Calculated properties

Formula; Symmetry; System; Functional; Remark; Average DOS within approximately ±0.4 eV of the Fermi level [states/eV per atom]
TaWMo2C4; P3m1; -; DFT-PBEsol; -; 0.344
orthorhombic Mo5B2P; Fmmm; -; DFT (r2SCAN); -; 0.614
orthorhombic Ca3Au6Si2Ge4; Fmm2; -; DFT (r2SCAN); -; 0.284
monoclinic Pd7Cu5; C2/m; -; r²SCAN-L; -; 1.039
Sn3Si4C3; Cm; neutral Si vacancy (next to 3 Si), 30-atom cell; hybrid DFT (HSE06); -; 0.162
Zr3Co2Zn; P4/mmm; neutral N interstitial, 24-atom cell; TM; -; 0.883
La2NiN2; I4/mmm; O substituting for N, 1 in 10; DFT-PBEsol; doubtful: the average over energy may be far from the value at the Fermi level itself, and can even change the other way; 0.310
tetragonal Pt9In2Bi; P4/mmm; substitutional antimony on the bismuth site (SbBi), 1 in 4; hybrid DFT (HSE06); -; 0.380